First-principles data

crystal & space group & functional & result \\
\hline
Ca2Mg6Sn3 & P-62m & DFT (r2SCAN) & Ca 3d partial density of states at the Fermi level per eV per Ca atom 0.35; Sn 5s partial density of states at the Fermi level per eV per Sn atom 0.013; Sn 5p partial density of states at the Fermi level per eV per Sn atom 0.30 \\
BaMg6Zn6 & Immm & DFT (r2SCAN) & elastic shear modulus 36.9 GPa; Young's modulus E 88.8 GPa; Poisson's coefficient ν 0.20; mass per unit volume 4.38 g/cm^3; inverse volume compressibility 50.0 GPa; AU 0.13 \\
Cu3AmTe3 & R-3 & DFT (r2SCAN) & Cu-site Vzz -0.74 ×10²¹ V/m²; ηQ(Cu) 0.45; Cu quadrupolar coupling constant CQ (absolute value) 3.92 MHz; highest nuclear quadrupole resonance frequency of copper 2.03 MHz; Te-site Vzz -2.30 ×10²¹ V/m²; ηQ(Te) 0.75 \\
V4AuInC2 & P-6m2 & DFT (r2SCAN) & minimum V–C interatomic distance 2.01 angstrom; minimum V–Au interatomic distance 2.81 angstrom; minimum V–In interatomic distance 2.91 angstrom \\
FrMnF3 & R-3m & r2SCAN+U & m*_DOS (electrons) 0.40 mₑ; effective DOS Nc (T = 300 K) 6.5e+18 cm^-3; separation between the lowest conduction band and the next one of the same spin 0.67 eV; hole density-of-states effective mass 33 mₑ; valence-band effective DOS at 300 K 4.7e+21 cm^-3; spacing between the uppermost valence band and the next one of like spin 0.00 eV \\
PbV2(P2O7)2 & P-1 & r2SCAN+U & magnitude of the V spin magnetic moment with spin-orbit coupling 1.54 μB; spin contribution to the total magnetic moment with SOC 4.00 μB per formula unit \\
Ca3Ni6PtC2 & R-3m & DFT (r2SCAN) & computed fundamental gap including spin–orbit effects 0.00 eV \\
Li3FeF6 & Pna21 & r2SCAN+U & average Bader volume per Li atom 2.9 Å3; average Bader volume per Fe atom 7.2 Å3; average Bader volume per F atom 14.1 Å3 \\
AgUBr6 & P-31m & r2SCAN+rVV10 shifted to the HSE06 gap & n(E ⊥ c) at 589 nm 2.20; refractive index nc at 589 nm 2.51 \\
LiThPt2Ga2 & P-3m1 & DFT (r2SCAN) & unscreened plasma frequency 4.51 eV; r.m.s. Fermi speed 5.24 ×10⁵ m/s; resistivity–mean free path product (ρλ) 14.1 ×10⁻¹⁶ Ω m²; minimum plasma frequency 3.71 eV; maximum plasma frequency 4.87 eV; figure of merit ρλ along the optimal transport axis 12.6 ×10⁻¹⁶ Ω m² \\
CaBiTi(PO4)3 & R3c & hybrid DFT (HSE06) & computed bandgap energy 2.8 eV \\
Rb2LaBiTe4 & P2/m & r2SCAN+rVV10 & electron effective mass along [010] 0.16 mₑ; me* at 6° from the (100) plane normal 0.43 mₑ; electron effective mass at 6° from the c axis 0.86 mₑ \\
La3Ni2Si4 & C2/m & DFT (r2SCAN) & enthalpy of formation -0.8 eV per atom \\
NbNi4Au & F-43m & DFT (r2SCAN) & nearest-neighbour spacing d(Ni–Ni) 2.36 angstrom; minimum Nb–Ni interatomic distance 2.77 angstrom; minimum Ni–Au interatomic distance 2.77 angstrom \\
Ba2MgAl3Ge4 & P-4m2 & DFT (r2SCAN) & elastic shear modulus 28.5 GPa; Young's modulus E 72.9 GPa; Poisson's coefficient ν 0.28; mass per unit volume 4.76 g/cm^3; inverse volume compressibility 55.2 GPa; AU 1.4 \\
CaCu6In6 & Immm & DFT (r2SCAN) & number of 3d electrons per copper atom in filled states 9.7; occupied Cu 3d band centre relative to EF -3.25 eV; number of 5s electrons per indium atom in filled states 1.2; occupied In 5s band centre relative to EF -5.72 eV; number of 5p electrons per indium atom in filled states 2.4; occupied In 5p band centre relative to EF -3.42 eV \\
C11H18Cl2N4OPdS & P-1 & r2SCAN+rVV10 & Bader partial charge averaged over N sites -1.33 e; Bader partial charge averaged over H sites 0.10 e; Bader partial charge averaged over Pd sites 0.56 e; Bader partial charge averaged over C sites 0.39 e; Bader partial charge averaged over O sites -1.35 e; Bader partial charge averaged over S sites 1.29 e \\
Ba2Au4InGa3 & P-4m2 & DFT (r2SCAN) & bare Drude plasma energy 4.54 eV; unscreened plasma energy (minimum over polarisation directions) 3.92 eV; position of the lowest plasmon resonance 10.66 eV; −ε1/ε2 at 633 nm 0.62; solar absorptance αs (opaque) 34 %; T_lum (film thickness 10 nm) 26 % \\
Sr3GeO5 & P-43m & hybrid DFT (HSE06) & computed bandgap energy 3.8 eV \\
Tl3OAt & P63/mmc & r2SCAN+rVV10 shifted to the HSE06 gap & n(E ⊥ c) at 589 nm 3.69; refractive index nc at 589 nm 3.28 \\
MgZr2Ni2 & P4/mbm & DFT (r2SCAN) & bulk modulus 118 GPa \\
Sr2TlN & Cmcm & r2SCAN+rVV10 & ratio of absorption cross-section to particle volume for a small sphere suspended in water at wavelengths of 400 to 700 nm 24 μm²/μm³; ratio of absorption cross-section to particle volume for a small sphere suspended in water at wavelengths of 700 to 1350 nm 7.7 μm²/μm³ \\
K2MgHgF6 & Fm-3m & DFT (r2SCAN) & enthalpy of formation -2.8 eV per atom \\
SnNSe & P21/c & r2SCAN+rVV10 & computed minimum direct band gap with spin-orbit coupling 1.20 eV \\
PbAlPuO6 & P-31c & DFT (r2SCAN) & V/N 14 A^3/atom \\
C11H15N5O3 & P-1 & r2SCAN+rVV10 shifted to the HSE06 gap & direct absorption edge (α = 1 μm⁻¹) 3.89 eV; computed E_onset − Eg 0.00 eV; direct absorption edge (α = 10 μm⁻¹) 3.90 eV; absorption coefficient at 589 nm from direct transitions 0.00 per μm; ideal solar conversion efficiency of a 0.5 micron thick PV cell without phonon-assisted absorption 0.1 % \\
ordered Mg0.5Zn0.5Sn & P4/mmm & DFT (r2SCAN) & imaginary part of the interband dielectric function at 3 eV 10; imaginary part of the interband dielectric function at 5 eV 2.0 \\
TlGaZrCl6 & P-31c & r2SCAN+rVV10 & Bader partial charge averaged over Tl sites 0.80 e; Bader partial charge averaged over Ga sites 0.80 e; Bader partial charge averaged over Zr sites 2.43 e; Bader partial charge averaged over Cl sites -0.67 e \\
NbV2As3 & Pmc21 & DFT (r2SCAN) & unscreened plasma frequency 0.94 eV; r.m.s. Fermi speed 1.80 ×10⁵ m/s; resistivity–mean free path product (ρλ) 107 ×10⁻¹⁶ Ω m²; minimum plasma frequency 0.77 eV; maximum plasma frequency 1.04 eV; figure of merit ρλ along the optimal transport axis 90.7 ×10⁻¹⁶ Ω m² \\
Ti4ZnGa5 & P4/m & DFT (r2SCAN) & Ti 3d partial density of states at the Fermi level per eV per Ti atom 1.01; Zn 3d partial density of states at the Fermi level per eV per Zn atom 0.014; Ga 4s partial density of states at the Fermi level per eV per Ga atom 0.018; Ga 4p partial density of states at the Fermi level per eV per Ga atom 0.17 \\
PbZnP2O7 & P21/c & DFT (r2SCAN) & energy separation between the two highest valence bands 0.00 eV \\
Zn2Ga8Al3 & Cmmm & DFT (r2SCAN) & imaginary part of the interband dielectric function at 3 eV 10; imaginary part of the interband dielectric function at 5 eV 2.3 \\